Computed values

| Crystal | Symmetry | Functional | Electron occupation of the 4d subshell per ruthenium atom | Occupied Ru 4d band center relative to the Fermi level [eV] | Electron occupation of the 5s subshell per indium atom | Occupied In 5s band center relative to the Fermi level [eV] | Electron occupation of the 5p subshell per indium atom | Occupied In 5p band center relative to the Fermi level [eV] |
|---|---|---|---|---|---|---|---|---|
| Ru₂InP | Pmmn | r²SCAN | 7.4 | -2.73 | 1.1 | -5.87 | 1.9 | -3.36 |